## gaseous Fe(acac)3, acac: acetylacetonato
ωB97M-V//PBE0-D3(BJ) results
remark: a ground state's spin is unsure
energy of the doublet relative to the sextet: 34.7 kJ/mol
energy of the quartet relative to the sextet: 64.5 kJ/mol